Computed values

the reaction CH3CH(CH3)OH* → CH3CH(CH3)O* + H* on Ru(0001) precovered with 0.6 cymene per nm² (1.59 nm² cell, cymene: p-cymene) was studied in r2SCAN+rVV10//rev-vdW-DF2 (remark: the same calculation in rev-vdW-DF2 missed its lab check on clean surfaces' barriers; any barrier to entering the layer is left out), where its transition-state energy relative to the gas-phase reactant equals -0.33 eV.
Within PBEsol ΔSCF on r2SCAN+rVV10 geometries, a surface Ti atom (bonded to 5 N, and to C of the adsorbate; level with the adsorbate-free surface's top heavy atom; one of 2 alike) beside reacted NiCp2 (split into C5H5Ni (on N) and C5H5 (on Ti)) on bare TiN(100) (coverage 0.86 per nm²) (remark: its lab check passed, but had no case like this; its calibration, in a metal, may not carry over; other products may be lower) is found to have an E_B(Ti 2p3/2) (E_F = 0, calibrated to one experimental line) of 454.93 eV.